{"compound": "aqueous reaction SiF3-N(SiH3)2 + HF2⁻ (Si–N scission, SiN_x cluster model)", "system": "6 further explicit waters, etchant at 1 mol/L, associative path", "method": "ωB97M-V/C-PCM//B3LYP-D4", "remark": "this method missed its lab check; rough, as its top isn't a saddle; ωB97M-V's Si-N barriers are far below those from measured etch rates", "ΔG‡(25 °C, largest rise from reactants or any earlier minimum) [kJ mol⁻¹]": 39.1, "log10 of the per-bond transition state theory rate in s⁻¹ at 25 °C in 1 M etchant": 5.9}
{"compound": "the aqueous cleavage of the B-O bond of B(OH)F-OSi(OH)3 (a cluster model of borosilicate glass) by F⁻ with NH4⁺", "system": "3 further explicit waters, etchant at 1 mol/L, its parts already together, associative path", "method": "ωB97M-V/C-PCM//B3LYP-D4", "remark": "this method missed its lab check; rough, as its top isn't a saddle", "ΔG‡(25 °C, largest rise from reactants or any earlier minimum) [kJ mol⁻¹]": 81.0, "log10(k_Eyring/s⁻¹) per bond at 25 °C with 1 mol/L pre-associated etchant": -1.4}